DFT results

According to r²SCAN+D4, a neutral Zn vacancy (site 3 of 4) in CdZn2Se2Te [Cm] (36-atom cell, from the pure elements) (remark: doubtful: it includes the strain energy of another functional's geometry) has an energy of formation of 3.4 eV.

At the r²SCAN+SOC level, substitutional W on the Cu site (W_Cu) in orthorhombic CuSrO2 (site fraction 1/8) shows a DOS within ~0.4 eV of EF of 0.195 states/eV per atom.

At the DFT-LDA level, BaNi4O8 [R-3m] shows a DOS within ~0.4 eV of EF of 0.722 states/eV per atom, a DOS spin polarization near EF of 42.14 % and a largest single-site spin moment (m_max) of 0.654 Bohr magnetons.

At the r²SCAN level, Nb3KRb2O9 [P3m1] shows an electron effective mass of 1.09 m_e.

At the HSE level, a neutral La antisite on the Au site (La_Au) (5-fold site) in Au2LaGe2 [P4/nmm] (30-atom simulation cell) shows a DOS within ~0.4 eV of EF of 0.295 states/eV per atom.

According to HSE, a neutral Ni antisite on the Mg site (Ni_Mg) in Ni3MgB [Pm-3m] (35-atom simulation cell) (remark: doubtful: the average over energy may be far from the value at the Fermi level itself, and can even change the other way) has a DOS within ~0.4 eV of EF of 0.419 states/eV per atom.

According to HSE, Ni5Pt2Fe2 [C2/m] (remark: doubtful: it includes the strain energy of another functional's geometry) has a formation energy of -0.2 eV/atom.

According to HSE12s, CuCo4Sc5 [P4/mmm] has a DOS within ~0.2 eV of EF of 0.247 states/eV per atom.

According to r²SCAN, Ir3S2 [R32] has a DOS within ~0.4 eV of EF of 0.657 states/eV per atom.

According to PBEsol+DMFT, NbTa2O6 [P4_2/mnm] has a calculated band-gap energy of 0.0 eV.

At the r²SCAN+D3(BJ) level, a sheet of TiSn3S8 [P2/m] (1 layer) shows an electron effective mass of 0.45 m_e.

At the r²SCAN+SOC level, substitutional Zr on the Sc site (Zr_Sc) (14-fold site) in GaCu2PtSc4 [R-3m] (site fraction 1/16) shows a DOS within ~0.4 eV of EF of 0.617 states/eV per atom.

According to GGA-PBEsol, the (010) surface of LaNi2Al5 [Immm] (14.0 Å film) has a work function Φ of 4.0 eV.

According to TASK, the (110) Sn2NiRuTa2 surface [I-42d] (6.4 Å thin film) has a work function Φ of 4.1 eV.

At the N12 level, a (11-20) film of ScInAl (about 14 Å thick, with Mg for the outermost Al) shows a work function Φ of 3.9 eV.

At the WC level, substitutional Cr on the Fe site (Cr_Fe) (site 3 of 6) in Ni2PdPtFe6 [P4mm] (dopant: Cr, 8.33%) shows a largest single-site spin moment (m_max) of 2.820 Bohr magnetons.

According to HSEsol, the (010) Al2CaO4 surface [P2_1/m] (3.8 Å thin film) has a calculated band-gap energy of 5.2 eV.

According to r²SCAN, the (10-11) Sn4CuCo2 surface [R-3m] (3.5 Å thin film) has a calculated band-gap energy of 0.0 eV.

According to PET-MAD-S 1.6 (machine-learned potential), a neutral missing C atom (V_C) (site 4 of 5) in WZr3HfC5 [R3m] (30-atom supercell, elemental reference states) has an energy of formation of 0.0 eV.

At the r²SCAN level, Mg5SrO6 [C2/m] shows a reciprocal of the direction-averaged inverse hole effective mass of 0.949 m_e.

According to r²SCAN, substitutional Sn on the Sb site (Sn_Sb) in SbTe5 [P2/m] (site fraction 1/4) has a DOS within ~0.4 eV of EF of 0.410 states/eV per atom.

At the HSE level, a film, in (100) orientation, of NiPtFe (film thickness ~8 Å, plane indexed on the ordered lattice, Pd replacing the outermost Fe atoms) shows a calculated band-gap energy of 0.0 eV.

According to HSE, the (100) Ir3MoTi4 surface [I4/mmm] (4.4 Å thin film) (remark: doubtful: it includes the strain energy of another functional's geometry) has a surface energy per unit area of 2.4 J/m^2.

According to HSE12s, YLu2Sc3Pd6 [Immm] has a calculated band-gap energy of 0.0 eV.